{"compound": "C-doped InAs (F-43m, 5.6×10²⁰ cm⁻³, 3.12% of As sites substituted)", "system": "non-SOC calculation, ordered array of charge-neutral dopants, undoped r2SCAN+rVV10 cell parameters", "method": "TASK on r2SCAN geometries", "remark": "the same calculation in HSE06 missed its lab check", "calculated change in the band gap (undoped host with as many holes in jellium) [eV]": 0.012, "rise of the absorption edge (undoped host with as many holes in jellium) [eV]": 0.376, "optical effective mass (undoped host with as many holes in jellium) [m_e]": 0.462, "unscreened plasma energy (undoped host with as many holes in jellium) [eV]": 1.29}
{"compound": "3C-SiC (F-43m) containing 3.0×10²¹ cm⁻³ of substitutional Bi_C (6.25% of the C sublattice)", "system": "periodic neutral impurities, r2SCAN lattice of the undoped host, spin-orbit coupling neglected", "method": "r2SCAN meta-GGA", "remark": "the same calculation in HSE06 missed its lab check", "calculated change in the band gap (undoped host with as many electrons in jellium) [eV]": -0.027, "optical effective mass (undoped host with as many electrons in jellium) [m_e]": 0.411, "unscreened plasma energy (undoped host with as many electrons in jellium) [eV]": 3.18}
{"compound": "Zn-doped InAs (F-43m, 2.8×10²⁰ cm⁻³, 1.56% of In sites substituted)", "system": "non-SOC calculation, ordered array of charge-neutral dopants, undoped r2SCAN+rVV10 cell parameters", "method": "r2SCAN meta-GGA", "remark": "the same calculation in HSE06 missed its lab check", "calculated change in the band gap (undoped host with as many holes in jellium) [eV]": 0.005, "rise of the absorption edge (undoped host with as many holes in jellium) [eV]": 0.252, "optical effective mass (undoped host with as many holes in jellium) [m_e]": 0.470, "unscreened plasma energy (undoped host with as many holes in jellium) [eV]": 0.903}
{"compound": "W-doped In2O3 (Ia-3, 6.25% of In sites substituted, 1.9×10²¹ cm⁻³)", "system": "uncharged dopants in a regular array, each next to 6 oxygen atoms, r2SCAN lattice as before doping, point symmetry 2 at the dopant, SOC ignored", "method": "LAK on r2SCAN geometries", "remark": "the same calculation in HSE06 missed its lab check; another form is close in energy, and other methods may prefer it", "calculated change in the band gap (undoped host with as many electrons in jellium) [eV]": -0.014, "rise of the absorption edge (undoped host with as many electrons in jellium) [eV]": 1.671, "optical effective mass (undoped host with as many electrons in jellium) [m_e]": 0.462, "unscreened plasma energy (undoped host with as many electrons in jellium) [eV]": 2.39}
{"compound": "tantalum-doped 2H-WSe2 (P63/mmc) at a doping level of 5.0×10²⁰ atoms/cm³ (3.12% W-site substitution)", "system": "layered crystal in bulk form, neutral dopant superlattice, r2SCAN+rVV10 cell parameters of the undoped host, SOC excluded", "method": "r2SCAN on r2SCAN+rVV10 geometries", "remark": "the same calculation in HSE06 missed its lab check", "calculated change in the band gap (undoped host with as many holes in jellium) [eV]": 0.007}
{"compound": "SnO2 (P42/mnm) doped on the Sn site at an atomic ratio W/(W + Sn) = 2.08% (5.7×10²⁰ cm⁻³)", "system": "periodic neutral impurities, r2SCAN lattice of the undoped host, spin-orbit coupling neglected", "method": "LAK on r2SCAN geometries", "remark": "the same calculation in HSE06 missed its lab check", "calculated change in the band gap (undoped host with as many electrons in jellium) [eV]": -0.001, "rise of the absorption edge (undoped host with as many electrons in jellium) [eV]": 0.991, "optical effective mass (undoped host with as many electrons in jellium) [m_e]": 0.350, "unscreened plasma energy (undoped host with as many electrons in jellium) [eV]": 1.50}
{"compound": "Ge (Fd-3m) with As on 1.85% of the Ge sites (8.1×10²⁰ cm⁻³)", "system": "periodic array of neutral dopants, at the undoped r2SCAN lattice, no spin-orbit coupling, conduction band edge taken at L", "method": "LAK on r2SCAN geometries", "remark": "the same calculation in HSE06 missed its lab check", "calculated change in the band gap (undoped host with as many electrons in jellium) [eV]": -0.008}
{"compound": "Si-doped InP (F-43m, 6.1×10²⁰ cm⁻³, 3.12% of P sites substituted)", "system": "non-SOC calculation, ordered array of charge-neutral dopants, undoped r2SCAN+rVV10 cell parameters", "method": "TASK on r2SCAN geometries", "remark": "the same calculation in HSE06 missed its lab check", "calculated change in the band gap (undoped host with as many holes in jellium) [eV]": 0.015, "rise of the absorption edge (undoped host with as many holes in jellium) [eV]": 0.343, "optical effective mass (undoped host with as many holes in jellium) [m_e]": 0.500, "unscreened plasma energy (undoped host with as many holes in jellium) [eV]": 1.30}
{"compound": "niobium-doped 2H-MoSe2 (P63/mmc) at a doping level of 5.0×10²⁰ atoms/cm³ (3.12% Mo-site substitution)", "system": "layered crystal in bulk form, neutral dopant superlattice, r2SCAN+rVV10 cell parameters of the undoped host, SOC excluded", "method": "LAK on r2SCAN+rVV10 geometries", "remark": "the same calculation in HSE06 missed its lab check", "calculated change in the band gap (undoped host with as many holes in jellium) [eV]": 0.002}
{"compound": "In2O3 in the Ia-3 structure with 2.08% substitution of O by Cl (9.5×10²⁰ cm⁻³)", "system": "periodic neutral impurities, r2SCAN lattice of the undoped host, spin-orbit coupling neglected", "method": "TASK on r2SCAN geometries", "remark": "the same calculation in HSE06 missed its lab check", "calculated change in the band gap (undoped host with as many electrons in jellium) [eV]": -0.053, "rise of the absorption edge (undoped host with as many electrons in jellium) [eV]": 1.084, "optical effective mass (undoped host with as many electrons in jellium) [m_e]": 0.395, "unscreened plasma energy (undoped host with as many electrons in jellium) [eV]": 1.83}
{"compound": "2H-MoTe2 (P63/mmc) containing 1.6×10²¹ cm⁻³ substitutional Nb_Mo defects (12.5% of Mo sites)", "system": "layered crystal in bulk form, neutral dopant superlattice, r2SCAN+rVV10 cell parameters of the undoped host, SOC excluded", "method": "LAK on r2SCAN+rVV10 geometries", "remark": "the same calculation in HSE06 missed its lab check", "calculated change in the band gap (undoped host with as many holes in jellium) [eV]": -0.002}
{"compound": "tantalum-doped 2H-WSe2 (P63/mmc) at a doping level of 6.7×10²⁰ atoms/cm³ (4.17% W-site substitution)", "system": "layered crystal in bulk form, neutral dopant superlattice, r2SCAN+rVV10 cell parameters of the undoped host, SOC excluded", "method": "TASK on r2SCAN+rVV10 geometries", "remark": "the same calculation in HSE06 missed its lab check", "calculated change in the band gap (undoped host with as many holes in jellium) [eV]": 0.004}
{"compound": "β-Ga2O3 (C2/m) with Si on 4.17% of the Ga sites (1.6×10²¹ cm⁻³)", "system": "periodic array of neutral dopants, site beside 4 O, at the undoped r2SCAN lattice, site symmetry m, no spin-orbit coupling", "method": "TASK on r2SCAN geometries", "remark": "the same calculation in HSE06 missed its lab check", "calculated change in the band gap (undoped host with as many electrons in jellium) [eV]": -0.056, "rise of the absorption edge (undoped host with as many electrons in jellium) [eV]": 1.247, "optical effective mass (undoped host with as many electrons in jellium) [m_e]": 0.490, "unscreened plasma energy (undoped host with as many electrons in jellium) [eV]": 2.11}
{"compound": "Bi-doped Si3Ge (P-4m2, 1.5×10²¹ cm⁻³, 4.17% of Si sites substituted)", "system": "ordered alloy, periodic array of neutral dopants, site beside 2 Si and 2 Ge, at the undoped r2SCAN lattice, site symmetry mm2, no spin-orbit coupling", "method": "HSE06 on r2SCAN geometries", "remark": "this method missed its lab check; another form is close in energy, and other methods may prefer it", "calculated change in the band gap (undoped host with as many electrons in jellium) [eV]": -0.058}
{"compound": "P-doped 4H-SiC (P6₃mc, 1.56% of C sites substituted, 7.6×10²⁰ cm⁻³)", "system": "neutral dopant in a periodic supercell, hexagonal site with 4 Si neighbors, undoped r2SCAN lattice parameters, 3m site symmetry, without SOC", "method": "LAK on r2SCAN geometries", "remark": "the same calculation in HSE06 missed its lab check; another form is close in energy, and other methods may prefer it", "calculated change in the band gap (undoped host with as many electrons in jellium) [eV]": -0.019, "optical effective mass (undoped host with as many electrons in jellium) [m_e]": 0.432, "unscreened plasma energy (undoped host with as many electrons in jellium) [eV]": 1.55}
{"compound": "In2O3 (Ia-3) with Zr on 3.12% of the In sites (9.5×10²⁰ cm⁻³)", "system": "periodic array of neutral dopants, site beside 6 O, at the undoped r2SCAN lattice, site symmetry 2, no spin-orbit coupling", "method": "LAK on r2SCAN geometries", "remark": "the same calculation in HSE06 missed its lab check; another form is close in energy, and other methods may prefer it", "calculated change in the band gap (undoped host with as many electrons in jellium) [eV]": -0.006, "rise of the absorption edge (undoped host with as many electrons in jellium) [eV]": 1.180, "optical effective mass (undoped host with as many electrons in jellium) [m_e]": 0.392, "unscreened plasma energy (undoped host with as many electrons in jellium) [eV]": 1.83}